Calculated properties

According to r2SCAN, LiYbAlF6 in P-31c has a total magnetic moment per atom of 0.0 μB/atom.

At the HSE06+D3 level, HgI in R-3m shows a total magnetic moment per atom of 0.0 μB/atom.

At the r2SCAN+U level, Cs3CoO4 in Fmm2 shows a total magnetic moment per atom of 0.0 μB/atom.

At the r2SCAN level, Ag3HS2 in R-3m shows a total magnetic moment per atom of 0.0 μB/atom.